Calculated properties

Calculations on ordered Sr0.5Ca0.5Zn5 (space group Pmmm) with r2SCAN meta-GGA yield a states at the Fermi level per eV per atom of its element (Sr 4d) of 0.74, a states at the Fermi level per eV per atom of its element (Ca 3d) of 0.55 and a states at the Fermi level per eV per atom of its element (Zn 3d) of 0.007. With r2SCAN+rVV10, we obtain for Au1 Cs1 Rb1 Sb1 (space group P2_1/m) an electron density of states mass of 0.57 m_e, an effective density of conduction states at 300 K of 1.1e+19 per cm³, a distance to the next conduction band of 0.46 eV, a hole mass of 2.1 m_e, a hole density of states mass of 2.5 m_e and an effective density of valence states at 300 K of 1e+20 per cm³. Calculations on Pt3 Rh1 Zn1 (space group Cmcm) with r2SCAN meta-GGA yield an interband ε2 (0.5 eV) of 111, an interband ε2 (0.75 eV) of 79, an interband ε2 (1 eV) of 62, an interband ε2 (1.25 eV) of 53, an interband ε2 (1.5 eV) of 43 and an interband ε2 (2 eV) of 32. Calculations on Ga3 Nb12 Zn1 (space group Pmmm) with r2SCAN meta-GGA yield a states at the Fermi level per eV per atom of its element (Nb 4d) of 1.47, a states at the Fermi level per eV per atom of its element (Zn 3d) of 0.048, a states at the Fermi level per eV per atom of its element (Ga 4s) of 0.044 and a states at the Fermi level per eV per atom of its element (Ga 4p) of 0.41. Calculations on Al1 Co1 Si1 (space group F-43m) with r2SCAN meta-GGA yield a plasma frequency of 6.80 eV, a rms Fermi velocity of 6.19 ×10⁵ m/s and a resistivity times mean free path of 6.93 ×10⁻¹⁶ Ω m². With r2SCAN meta-GGA, we obtain for Co1 In1 La2 Zn1 (space group P4/mmm) a field gradient Vzz (In) of -15.9 ×10²¹ V/m², a field gradient's asymmetry (In) of 0.00, a quadrupole coupling size (In) of 297 MHz and a highest NQR line (In) of 49.5 MHz. With r2SCAN meta-GGA, we obtain for Ba2Ge5Si3O18 (space group P-6) a hole mass (in the ab plane) of 7.2 m_e and a hole mass (along c) of 1.9 m_e. Calculations on CsLiF2 (space group C2/c) with r2SCAN meta-GGA yield a distance to the next valence band of 0.00 eV.